4H-SiC (P6₃mc, #186), Si-on-C antisite defect neighboring vanadium incorporated on the Si sublattice, 4H polytype, charge +1, on the C site with 4 Si at 1.89 Å and the Si site with 4 C at 1.88 to 1.89 Å, atom: C with 3 Si at 1.88 to 1.91 Å and 1 V at 1.91 Å, 1.9 Å from the defect by PBEsol ΔSCF on r2SCAN geometries (remark: such values missed their lab check) => core-level C 1s binding-energy shift (relative to the same site in the perfect crystal) 0.25 eV, core-level C 1s binding-energy shift (relative to the mean over C's sites in the perfect crystal) 0.22 eV
hydroxylated α-Al2O3(0001), with 5.1 terminal OH and 5.1 bridging OH per nm², C atom (bonded to O and 2 C; one of 2 alike) of intact adsorbed acetylacetone (enol), coverage 0.73 per nm² by HSE06 ΔSCF on r2SCAN+rVV10 geometries (remark: not checked against measurements; a bond of the surface opens; less sure, as electrons probably drifted into a level that the hole pulls down) => core-level C 1s binding-energy shift (relative to C bonded to O and 2 C in gaseous Hacac, C-O 1.25 Å, C-C 1.43 to 1.50 Å) 0.90 eV
hydroxylated m-ZrO₂(1̄11) slab with 4.5 bridge-bonded OH per nm² of surface, C atom (bonded to 2 O and C) of intact adsorbed tBuCOOH, coverage = 0.75/nm2 by PBEsol ΔSCF on r2SCAN+rVV10 geometries (remark: not checked against measurements; at best metastable, as a reacted form is lower; less sure, as electrons probably drifted into a level that the hole pulls down) => core-level C 1s binding-energy shift (relative to C bonded to 2 O and C in gaseous tBuCOOH) -0.93 eV
gaseous isobutene, C atom (bonded to 3 C), isolated molecule by CCSD(T) with a fixed core hole on r2SCAN+rVV10 geometries => core-level C 1s binding-energy shift (relative to C bonded to 4 H in gaseous CH4) -0.17 eV
clean Pd(111), C atom (bonded to 3 H and N; one of 2 alike) of intact adsorbed SiMe3(NMe2), coverage = 0.95/nm2 by PBEsol ΔSCF on r2SCAN+rVV10 geometries (remark: not checked against measurements) => core-level C 1s binding-energy shift (relative to C bonded to 3 H and N in gaseous SiMe3(NMe2), after adding the adsorbate-free surface's work function) -0.72 eV
hydroxylated m-HfO₂(001) slab with 7.6 bridge-bonded OH per nm² of surface, C atom (bonded to H and 2 C; one of 3 alike) of intact adsorbed pyridine, coverage = 0.95/nm2 by PBEsol ΔSCF on r2SCAN+rVV10 geometries (remark: not checked against measurements) => core-level C 1s binding-energy shift (relative to C bonded to H and 2 C in gaseous pyridine, a mean over 3 such atoms) -0.19 eV
α-cristobalite SiO2(101) with 4.9 single silanols per nm², C atom (in C7H9MgO3; bonded to H and 2 C; C-C 1.37 to 1.50 Å) of the adsorbed product of the step O-Mg(EtCp)* + O3 → O-Mg(EtCpO3)* (earlier: Mg(EtCp)2 binds at O-H and loses EtCp as EtCpH), coverage 0.61 per nm² by PBEsol ΔSCF on r2SCAN+rVV10 geometries (remark: not checked against measurements; the product may have lower forms) => core-level C 1s binding-energy shift (relative to C bonded to H, 2 C and Mg in gaseous Mg(EtCp)2, C-C 1.42 Å, C-Mg 2.32 Å) -0.64 eV
nitrided SiO₂ on the (112̄0) face of 4H-SiC, C atom (bonded to 4 Si at 1.86 to 1.89 Å; 2.2 Å from the defect's centre; 6.8 Å into the 4H-SiC from the interface) at interstitial H (charge -1; 6.8 Å into the 4H-SiC from the interface) in a stack by PBEsol ΔSCF on HSE06 geometries (remark: atoms' shifts narrowly missed their lab check; one small model of the interface) => core-level C 1s binding-energy shift (relative to the same atom without the defect) -0.59 eV, initial-state part of the C 1s shift (relative to the same atom without the defect) -0.57 eV, final-state (screening) part of the C 1s shift (relative to the same atom without the defect) -0.02 eV
monoclinic HfO2(001) between TaC(001) electrodes, C atom (bonded to 6 Ta at 2.18 to 2.24 Å; 3.1 Å from the defect's centre; 2.2 Å into the electrode from the electrode's outer plane) at a C vacancy (4.4 Å into the electrode from the electrode's outer plane) in a stack by PBEsol ΔSCF on r2SCAN geometries (remark: atoms' shifts narrowly missed their lab check; one small model of the interface; the stack has a lower, rebuilt form) => core-level C 1s binding-energy shift (relative to the same atom without the defect) 0.12 eV, initial-state part of the C 1s shift (relative to the same atom without the defect) 0.06 eV, final-state (screening) part of the C 1s shift (relative to the same atom without the defect) 0.06 eV
hydroxylated wurtzite ZnO(0001) (5.6 bridging OH/nm²), C atom (in C2H5O; bonded to 3 H and C) of the adsorbed product of the step OH* + EtOH → OEt* + H2O, coverage = 0.92/nm2 by r2SCAN ΔSCF on r2SCAN+rVV10 geometries (remark: not checked against measurements; the slab has an unscreened polarization field; the product may have lower forms) => core-level C 1s binding-energy shift (relative to C bonded to 3 H and C in gaseous EtOH) -1.90 eV, initial-state part of the C 1s shift (relative to C bonded to 3 H and C in gaseous EtOH) -0.43 eV, final-state (screening) part of the C 1s shift (relative to C bonded to 3 H and C in gaseous EtOH) -1.47 eV
H_fcc/Ru(0001) at θ_H = 1, C atom (in a molecule with no bond to the surface; bonded to 2 H, C and Ga; one of 3 alike) of intact adsorbed GaEt3, coverage = 0.99/nm2 by PBEsol ΔSCF on r2SCAN+rVV10 geometries (remark: not checked against measurements) => core-level C 1s binding-energy shift (relative to C bonded to 2 H, C and Ga in gaseous GaEt3, after adding the adsorbate-free surface's work function) -1.41 eV
pristine anatase TiO₂(101), C atom (bonded to 3 H and Si; one of 3 alike) of intact adsorbed SiHMe3, coverage = 0.86/nm2 by HSE06 ΔSCF on r2SCAN+rVV10 geometries (remark: not checked against measurements) => core-level C 1s binding-energy shift (relative to C bonded to 3 H and Si in gaseous SiHMe3) -0.21 eV
clean W(110), C atom (bonded to 2 C and F, and to W of the surface; one of 2 alike) of intact adsorbed hexafluorobutadiene, coverage = 0.88/nm2 by RPBE ΔSCF on r2SCAN+rVV10 geometries (remark: not checked against measurements; at best metastable, as a reacted form is lower) => core-level C 1s binding-energy shift (relative to C bonded to 2 C and F in gaseous C4F6, after adding the adsorbate-free surface's work function) -3.31 eV
bare Co(0001), C atom (in C2H5; bonded to 3 H and C, and to Co of the surface) of the adsorbed product of the step ZnEt* → Zn* + Et* (earlier: ZnEt2 dissociates at its bond to Et), coverage 1.19 per nm² by RPBE ΔSCF on r2SCAN+rVV10 geometries (remark: not checked against measurements; the product may have lower forms) => core-level C 1s binding-energy shift (relative to C bonded to 3 H and C in gaseous ZnEt2, after adding the adsorbate-free surface's work function) -0.75 eV
β-Si₃N₄ (0001) surface without adsorbates, C atom (bonded to H and 2 C, and to N of the surface) of intact adsorbed RuCp2, coverage = 0.67/nm2 by r2SCAN ΔSCF on r2SCAN+rVV10 geometries (remark: not checked against measurements; the surface is metastable, as it has a lower form; partly dissociated, with a bond stretched by over 18%) => core-level C 1s binding-energy shift (relative to C bonded to H, 2 C and Ru in gaseous RuCp2) 1.26 eV
NH-terminated TiN(111) (1 ML of NH on the sites of the next N layer), C atom (bonded to 3 F and C; C-F 1.34 to 1.37 Å, C-C 1.49 Å) of intact adsorbed hexafluoroacetylacetone (enol), coverage = 1.08/nm2 by PBEsol ΔSCF on r2SCAN+rVV10 geometries (remark: not checked against measurements; an idealized termination; a bond of the surface opens) => core-level C 1s binding-energy shift (relative to C bonded to 3 F and C in gaseous Hhfac, 1.32, 1.34, 1.35 and 1.54 Å from its heavy neighbours, after adding the adsorbate-free surface's work function) -3.86 eV
diamond (C), As_{C}–Be_{C} pair, charge +1, atom: C with 3 C at 1.52 to 1.54 Å and 1 As at 1.84 Å, 1.8 Å from the defect by r2SCAN ΔSCF (remark: such values missed their lab check; one k-point can split like atoms by about 0.3 eV) => core-level C 1s binding-energy shift (relative to the perfect crystal) 0.27 eV, initial-state part of the C 1s shift (relative to the perfect crystal) 0.51 eV, final-state (screening) part of the C 1s shift (relative to the perfect crystal) -0.24 eV
clean Ge(100)-p(2×2) with buckled dimers, C atom (bonded to H and 2 C, and to Ge of the surface; one of 2 alike) of intact adsorbed benzene, coverage = 0.78/nm2 by HSE06 ΔSCF on r2SCAN+rVV10 geometries (remark: not checked against measurements) => core-level C 1s binding-energy shift (relative to C bonded to H and 2 C in gaseous C6H6) -1.35 eV
Ir(111) with a quarter monolayer of O adsorbed at fcc hollows in a (2×2) pattern, C atom (in C4CrO4; bonded to O and Cr, and to 2 Ir of the surface) of reacted Cr(CO)6 (split into C4CrO4 (on Ir), CO2 (with O from the slab, with no bond to the surface) and CO (on Ir)), coverage = 0.98/nm2 by r2SCAN ΔSCF on r2SCAN+rVV10 geometries (remark: not checked against measurements; other products may be lower) => core-level C 1s binding-energy shift (relative to C bonded to O and Cr in gaseous Cr(CO)6, after adding the adsorbate-free surface's work function) -2.19 eV, initial-state part of the C 1s shift (relative to C bonded to O and Cr in gaseous Cr(CO)6, after adding the adsorbate-free surface's work function) 0.88 eV, final-state (screening) part of the C 1s shift (relative to C bonded to O and Cr in gaseous Cr(CO)6, after adding the adsorbate-free surface's work function) -3.07 eV
a-Si₂N₂O with 1.7 NH₂/nm², 3.4 OH/nm² and 3.4 NH/nm², C atom (bonded to 3 H and C; one of 2 alike) of intact adsorbed acetone, coverage = 0.85/nm2 by PBEsol ΔSCF on r2SCAN+rVV10 geometries (remark: not checked against measurements; one small patch, and a learned potential made the glass; the surface is metastable, as it has a lower form) => core-level C 1s binding-energy shift (relative to C bonded to 3 H and C in gaseous acetone) -1.26 eV
clean Pt(111), C atom (bonded to 2 H and C, and to Pt of the surface; one of 2 alike) of intact adsorbed C2H4, coverage = 0.94/nm2 by RPBE ΔSCF on r2SCAN+rVV10 geometries (remark: not checked against measurements) => core-level C 1s binding-energy shift (relative to C bonded to 2 H and C in gaseous C2H4, after adding the adsorbate-free surface's work function) -1.90 eV
dimerized Si(100) (2×1) fully covered by OH/H pairs, one per dimer, with the OH groups in line along one side of the row, C atom (in a molecule with no bond to the surface; bonded to 3 H and Si; one of 6 alike) of intact adsorbed SiMe3(NHSiMe3), coverage = 0.85/nm2 by r2SCAN ΔSCF on r2SCAN+rVV10 geometries (remark: not checked against measurements; the surface is metastable, as it has a lower form) => core-level C 1s binding-energy shift (relative to C bonded to 3 H and Si in gaseous SiMe3(NHSiMe3)) -0.67 eV, initial-state part of the C 1s shift (relative to C bonded to 3 H and Si in gaseous SiMe3(NHSiMe3)) 0.21 eV, final-state (screening) part of the C 1s shift (relative to C bonded to 3 H and Si in gaseous SiMe3(NHSiMe3)) -0.88 eV
clean Mo(110), C atom (in C14H20HfO; bonded to H, 2 C and Hf; one of 3 alike) of reacted Hf(MeCp)2Me(OMe) (rearranged), coverage = 0.65/nm2 by PBEsol ΔSCF on r2SCAN+rVV10 geometries (remark: not checked against measurements; other products may be lower) => core-level C 1s binding-energy shift (relative to C bonded to H, 2 C and Hf in gaseous Hf(MeCp)2Me(OMe), a weighted mean over 8 such atoms, after adding the adsorbate-free surface's work function) -0.52 eV
hydroxylated rutile-phase SnO₂(110) with 4.7 on-top OH and 4.7 bridging OH per square nanometre, C atom (in CHO2; bonded to H and 2 O) of the adsorbed product of the step OH* + HCOOH → O2CH* + H2O, coverage = 0.78/nm2 by r2SCAN ΔSCF on r2SCAN+rVV10 geometries (remark: not checked against measurements; the product may have lower forms; less sure, as electrons probably drifted into a level that the hole pulls down) => core-level C 1s binding-energy shift (relative to C bonded to H and 2 O in gaseous HCOOH) -1.73 eV, final-state (screening) part of the C 1s shift (relative to C bonded to H and 2 O in gaseous HCOOH) -1.86 eV
amorphous InGaZnO4 with 6.9 OH per nm², C atom (bonded to 2 H, N and C; one of 4 alike) of intact adsorbed Hf(NEtMe)4, coverage 0.43 per nm² by r2SCAN ΔSCF on r2SCAN+rVV10 geometries (remark: not checked against measurements; one small patch, and a learned potential made the glass; the surface is metastable, as it has a lower form; at best metastable, as a reacted form is lower) => core-level C 1s binding-energy shift (relative to C bonded to 2 H, N and C in gaseous Hf(NEtMe)4) -0.58 eV, initial-state part of the C 1s shift (relative to C bonded to 2 H, N and C in gaseous Hf(NEtMe)4) 0.37 eV, final-state (screening) part of the C 1s shift (relative to C bonded to 2 H, N and C in gaseous Hf(NEtMe)4) -0.95 eV
AlN(101̄0) fully covered with Al-NH₂ and N-H groups (one NH₂ per top Al, one H per top N), C atom (in C2H5Zn; bonded to 3 H and C) of the adsorbed product of the step N-H* + ZnEt2 → N-ZnEt* + C2H6, coverage = 1.08/nm2 by r2SCAN ΔSCF on r2SCAN+rVV10 geometries (remark: not checked against measurements; the product may have lower forms) => core-level C 1s binding-energy shift (relative to C bonded to 3 H and C in gaseous ZnEt2) -1.19 eV, initial-state part of the C 1s shift (relative to C bonded to 3 H and C in gaseous ZnEt2) -0.18 eV, final-state (screening) part of the C 1s shift (relative to C bonded to 3 H and C in gaseous ZnEt2) -1.01 eV
clean Cu(111), C atom (in C10H10La; bonded to H, 2 C and La; one of 10 alike) of reacted LaCp3 (split into C10H10La (on Cu) and C5H5 (on Cu)), coverage = 1.14/nm2 by PBEsol ΔSCF on r2SCAN+rVV10 geometries (remark: not checked against measurements; other products may be lower; a charge-transfer final state, so the main line may lie higher) => core-level C 1s binding-energy shift (relative to C bonded to H, 2 C and La in gaseous LaCp3, after adding the adsorbate-free surface's work function) -0.18 eV